formula	system	functional	remark	result
reduced-density amorphous InGaZnO4 (ρ = 4.75 g cm⁻³)	In atom (neighbours O at 2.04, 2.06, 2.20 and 2.25 Å; nearest metal In at 3.26 Å; 2.31 Å from the defect) with the most spin in its sphere at an O vacancy (charge +1; the missing O was bonded to 3 In; nearest metals In at 2.1 Å, In at 2.3 Å, In at 2.5 Å, Ga at 3.2 Å and Zn at 3.6 Å)	r2SCAN meta-GGA	a learned potential made the glass; it may ionize in a larger cell; this form is never the stable one in HSE06	s-like net spin within the atom's PAW radius 0.047 electrons; p spin population ρp inside the atom's PAW sphere 0.006 electrons; d contribution to the atomic spin moment inside the PAW sphere 0.006 electrons
amorphous In-Ga-Zn oxide (In:Ga:Zn = 2:3:1)	In atom (neighbours O at 2.06, 2.17, 2.25 and 2.25 Å; nearest metal Zn at 2.94 Å; 3.85 Å from the defect) with the most spin in its sphere at an O vacancy holding one H (charge 0; as H on metal; the missing O was bonded to 1 In and 2 Ga; nearest metals In at 2.0 Å, Zn at 2.2 Å, In at 3.1 Å, Ga at 3.2 Å and Ga at 3.2 Å)	HSE06 on r2SCAN geometries	a learned potential made the glass; this form is never the stable one in HSE06	s-like net spin within the atom's PAW radius 0.161 electrons; p spin population ρp inside the atom's PAW sphere 0.083 electrons; d contribution to the atomic spin moment inside the PAW sphere 0.011 electrons
amorphous indium zinc oxide with an atomic In:Zn ratio of 5:1	O atom (neighbours In at 2.16 Å (which has 6 O), In at 2.17 Å (5 O), In at 2.30 Å (5 O), In at 2.34 Å (6 O); 3.08 Å from the defect) at an O vacancy (charge +1; the missing O was bonded to 1 In and 2 Zn; nearest metals Zn at 1.8 Å, In at 2.0 Å, Zn at 2.3 Å, In at 3.1 Å and In at 3.6 Å)	r2SCAN meta-GGA	a learned potential made the glass; it may ionize in a larger cell; this form is never the stable one in HSE06	s-like net spin within the atom's PAW radius 0.006 electrons; p spin population ρp inside the atom's PAW sphere 0.039 electrons
amorphous mixed oxide of indium, gallium and zinc in the atomic proportions 1:3:6	Ga atom (neighbours O at 1.79, 1.84 and 1.87 Å; nearest metal Ga at 2.62 Å; 2.55 Å from the defect) with the most spin in its sphere at an O vacancy (charge +1; the missing O was bonded to 1 Ga and 3 Zn; nearest metals Zn at 2.1 Å, Zn at 2.2 Å, Zn at 2.5 Å, Ga at 2.5 Å and Ga at 3.1 Å)	LAK on r2SCAN geometries	a learned potential made the glass; this form is never the stable one in HSE06	s-like net spin within the atom's PAW radius 0.055 electrons; p spin population ρp inside the atom's PAW sphere 0.103 electrons; d contribution to the atomic spin moment inside the PAW sphere 0.019 electrons
amorphous Ga-Zn oxide (Ga:Zn = 5:1)	O atom (neighbours Ga at 1.87 Å (which has 4 O), Ga at 1.87 Å (4 O), Ga at 1.89 Å (4 O); 2.83 Å from the defect) at an O vacancy holding one H (charge 0; as H on metal; the missing O was bonded to 3 Ga; nearest metals Ga at 1.7 Å, Ga at 1.8 Å, Ga at 2.0 Å, Ga at 3.2 Å and Ga at 3.5 Å)	LAK on r2SCAN geometries	a learned potential made the glass; this form is never the stable one in HSE06	s-like net spin within the atom's PAW radius 0.008 electrons; p spin population ρp inside the atom's PAW sphere 0.039 electrons
amorphous Ga-Zn oxide (Ga:Zn = 1:1)	Ga atom (neighbours O at 1.83, 1.84, 1.85 and 1.89 Å; nearest metal Zn at 2.98 Å; 4.67 Å from the defect) at an O vacancy (charge +1; the missing O was bonded to 1 Ga and 2 Zn; nearest metals Ga at 1.7 Å, Zn at 2.0 Å, Zn at 2.1 Å, Zn at 2.9 Å and Zn at 3.8 Å)	LAK on r2SCAN geometries	a learned potential made the glass; this form is never the stable one in HSE06	s-like net spin within the atom's PAW radius 0.002 electrons; p spin population ρp inside the atom's PAW sphere 0.003 electrons; d contribution to the atomic spin moment inside the PAW sphere 0.001 electrons
amorphous mixed oxide of indium, gallium and zinc in the atomic proportions 4:1:1	In atom (neighbours O at 2.03, 2.10, 2.12 and 2.15 Å; nearest metal In at 3.04 Å; 2.24 Å from the defect) at an O vacancy (charge +1; the missing O was bonded to 4 In; nearest metals In at 1.8 Å, In at 2.1 Å, In at 2.2 Å, In at 2.6 Å and In at 3.6 Å)	LAK on r2SCAN geometries	a learned potential made the glass; this form is never the stable one in HSE06	s-like net spin within the atom's PAW radius 0.003 electrons; p spin population ρp inside the atom's PAW sphere 0.005 electrons; d contribution to the atomic spin moment inside the PAW sphere 0.005 electrons